Crystal & Case & Method & Remark & Result \\
\hline
gas-phase reaction TaF3 → TaF2 + F & - & r2SCAN-D4//PBE0-D3(BJ) & a ground state's spin is unsure & bond dissociation enthalpy at 298 K 618.6 kJ/mol \\
gas-phase reaction SiMe3I → SiMe2I + Me & - & ωB97M(2)//PBE0-D3(BJ) & - & bond dissociation enthalpy at 298 K 387.8 kJ/mol \\
the gas-phase reaction Ge(CH2SiMe3)Cl3 → GeCl3 + CH2SiMe3 & - & r2SCAN-D4//PBE0-D3(BJ) & - & bond dissociation enthalpy at 298 K 304.0 kJ/mol \\
the gas-phase reaction Hf(NMe2)3(OAc) → Hf(NMe2)3 + OAc & - & ωB97M(2)//PBE0-D3(BJ) & not checked against measurements; the functionals disagree widely & bond dissociation enthalpy at 298 K 573.5 kJ/mol \\
gas-phase reaction Mo(O)Me4 → Mo(O)Me3 + Me & - & PBE0-D3(BJ) & - & bond dissociation enthalpy at 298 K 130.3 kJ/mol; reaction entropy at 298 K and 1 bar 180 J/(mol K) \\
gas-phase reaction Se(NHtBu)2 → Se(NHtBu) + NHtBu & - & ωB97M(2)//PBE0-D3(BJ) & not checked against measurements & bond dissociation enthalpy at 298 K 214.1 kJ/mol \\
the gas-phase reaction ZnHCl → ZnCl + H & - & PBE0-D3(BJ) & - & bond dissociation enthalpy at 298 K 319.5 kJ/mol; reaction entropy at 298 K and 1 bar 115 J/(mol K) \\
gas-phase reaction MgCp2(OH2) → MgCp2 + H2O & - & r2SCAN-D4//PBE0-D3(BJ) & not checked against measurements & bond dissociation enthalpy at 298 K 25.3 kJ/mol \\
gas-phase reaction ZnCl(Me-amd) → ZnCl + Me-amd & Me-amd: N,N'-dimethylacetamidinato & PBE0-D3(BJ) & not checked against measurements & bond dissociation enthalpy at 298 K 344.3 kJ/mol; reaction entropy at 298 K and 1 bar 164 J/(mol K) \\
gas-phase reaction GaCl2(OSiMe3) → GaCl2 + OSiMe3 & - & CCSD(T)//PBE0-D3(BJ) & not checked against measurements & bond dissociation enthalpy at 298 K 447.8 kJ/mol \\
gas-phase reaction GeMe3(NMe2) → GeMe2(NMe2) + Me & - & ωB97M-V//PBE0-D3(BJ) & - & bond dissociation enthalpy at 298 K 322.6 kJ/mol; Gibbs energy of reaction at 298 K and 1 bar 274 kJ/mol; Gibbs energy of reaction at 500 K and 1 bar 241 kJ/mol; Gibbs energy of reaction at 700 K and 1 bar 208 kJ/mol \\
the gas-phase reaction GaMe2(NHiPr) → GaMe2 + NHiPr & - & ωB97M-V//PBE0-D3(BJ) & not checked against measurements & bond dissociation enthalpy at 298 K 363.3 kJ/mol; Gibbs energy of reaction at 298 K and 1 bar 307 kJ/mol; Gibbs energy of reaction at 500 K and 1 bar 266 kJ/mol; Gibbs energy of reaction at 700 K and 1 bar 226 kJ/mol \\
gas-phase reaction HfCpMe3 → HfCpMe2 + Me & - & r2SCAN-D4//PBE0-D3(BJ) & not checked against measurements & bond dissociation enthalpy at 298 K 307.8 kJ/mol \\
gas-phase reaction XeF2 → XeF + F & - & PBE0-D3(BJ) & not checked against measurements & bond dissociation enthalpy at 298 K 230.0 kJ/mol; reaction entropy at 298 K and 1 bar 151 J/(mol K) \\
gas-phase reaction ZnMe2(C2H4) → ZnMe2 + C2H4 & - & ωB97M(2)//PBE0-D3(BJ) & not checked against measurements; a ligand is only loosely held & bond dissociation enthalpy at 298 K 7.3 kJ/mol \\
the gas-phase reaction BEt → B + Et & - & PBE0-D3(BJ) & not checked against measurements & bond dissociation enthalpy at 298 K 362.1 kJ/mol; reaction entropy at 298 K and 1 bar 138 J/(mol K) \\